crystal	symmetry	case	theory	remark	substitution energy [eV]
MgCdZnO3	Cm	indium-for-zinc substitution, site fraction 1/6	PBE	doubtful: it includes the strain energy of another functional's geometry	0.2